DFT results

We ran DFT (r2SCAN) on NiPS in P213 and found that its logarithmic volume derivative of the magnetic moment is 2.34 and its bulk modulus −V(∂P/∂V) is 121 GPa. When Fe₆Al₅Ge in P2/m is calculated with DFT (r2SCAN), the logarithmic volume derivative of the magnetic moment is 1.25 and the bulk modulus −V(∂P/∂V) is 137 GPa.